compound, space group, case, functional, result
orthorhombic Ba4In6O13, #45, "(130)-oriented surface, terminated by O over InO, O and Ba", DFT-r2SCAN, outer atoms move out from slab middle (O) 0.16 Å
hexagonal CsMgBr3, #194, "(21-30)-oriented surface, terminated by half a plane of Br over Br (out of CsBr), Cs (out of CsBr), half a plane of Br and 2 Mg", r²SCAN+rVV10, outer atoms move out from slab middle (Br) -0.03 Å
half-Heusler HfRhSb, -, "(100)-oriented surface, terminated by half a plane of Rh over HfSb", DFT-r2SCAN, outer atoms move out from slab middle (Rh) -0.34 Å
orthorhombic TmPtSi, #62, "(100)-oriented surface, terminated by half a plane of Tm over Si, Pt, Pt, Si and 2 Tm", DFT-r2SCAN, outer atoms move out from slab middle (Tm) -0.30 Å
Cu2(PO4)F, C2/c, "(001) surface, ending in half a plane of Cu over OF, 2 O, Cu, O, P, P, O, Cu, 2 O, OF, 2 Cu and OF", DFT-r2SCAN, outer atoms move out from slab middle (Cu) -0.70 Å
orthorhombic AgBF4, #62, "(100)-oriented surface, terminated by F over 2 F (out of 3 F), B, F (out of 3 F), Ag and F", DFT-r2SCAN, outer atoms move out from slab middle (F) -0.47 Å
rhombohedral CoSc7I12, #148, "(10-10)-oriented surface, terminated by I over I, I (out of ScI), Sc (out of ScI), I, Sc, I, I, Sc and CoSc", r²SCAN+rVV10, outer atoms move out from slab middle (I) -0.06 Å
tetragonal SmZn2Al2, #139, "(101)-oriented surface, terminated by half a plane of Sm over Al", DFT-r2SCAN, outer atoms move out from slab middle (Sm) -0.24 Å
rhombohedral ScTiO3, #148, "(0001)-oriented surface, terminated by Sc over 3 O", r²SCAN+U, outer atoms move out from slab middle (Sc) -1.24 Å
hexagonal Ir2B3, #194, "(0001)-oriented surface, terminated by half a plane of B over Ir", DFT-r2SCAN, outer atoms move out from slab middle (B) -0.67 Å
Ti4C3N, Pm-3m, "(110) surface, ending in half a plane of Ti2C2 over Ti2CN", DFT-r2SCAN, outer atoms move out from slab middle (Ti) -0.24 Å; outer atoms move out from slab middle (C) -0.12 Å
normal spinel MnGa2O4, -, "(100)-oriented surface, terminated by half a plane of Mn over 2 O", r²SCAN+U, outer atoms move out from slab middle (Mn) -0.60 Å
orthorhombic CaSnO3, #62, "(100)-oriented surface, terminated by 2 O over Ca", DFT-r2SCAN, outer atoms move out from slab middle (O) -0.19 Å
orthorhombic LaPt2Cu3, #65, "(010)-oriented surface, terminated by half a plane of LaCu over Cu", DFT-r2SCAN, outer atoms move out from slab middle (La) -0.46 Å; outer atoms move out from slab middle (Cu) -0.10 Å
tetragonal ScNiC2, #129, "(001)-oriented surface, terminated by ScC over C", DFT-r2SCAN, outer atoms move out from slab middle (Sc) -0.11 Å; outer atoms move out from slab middle (C) 0.04 Å
B1 BaTe, -, "(210)-oriented surface, terminated by BaTe over BaTe", r²SCAN+rVV10, outer atoms move out from slab middle (Ba) -0.13 Å; outer atoms move out from slab middle (Te) 0.01 Å
orthorhombic BaSrAg3, #63, "(021)-oriented surface, terminated by Ag (out of BaAg) over Ba (out of BaAg) and Ag", DFT-r2SCAN, outer atoms move out from slab middle (Ag) -0.13 Å
Y5Ir2In4, Pbam, "(010) surface, ending in half a plane of Y over In", DFT-r2SCAN, outer atoms move out from slab middle (Y) -0.21 Å
monoclinic Zr2Te, #12, "(001)-oriented surface, terminated by Zr over Te", r²SCAN+rVV10, outer atoms move out from slab middle (Zr) -0.29 Å
monoclinic K2CoCl4, #14, "(010)-oriented surface, terminated by Cl over KCl", r²SCAN+U+rVV10, outer atoms move out from slab middle (Cl) -0.02 Å
MoMn2P12, C2/c, "(20-1) surface, ending in P over P, P and P", DFT-r2SCAN, outer atoms move out from slab middle (P) -0.16 Å
hexagonal FeInO3, #194, "(10-10)-oriented surface, terminated by FeO2 over In2O2", r²SCAN+U, outer atoms move out from slab middle (Fe) -0.20 Å; outer atoms move out from slab middle (O) 0.03 Å
cubic TaRuSb, #216, "(110)-oriented surface, terminated by TaRuSb over TaRuSb", DFT-r2SCAN, outer atoms move out from slab middle (Ta) -0.17 Å; outer atoms move out from slab middle (Ru) -0.14 Å; outer atoms move out from slab middle (Sb) 0.23 Å
orthorhombic Cu7Ag, #65, "(110)-oriented surface, terminated by half a plane of Ag over Cu", DFT-r2SCAN, outer atoms move out from slab middle (Ag) 0.04 Å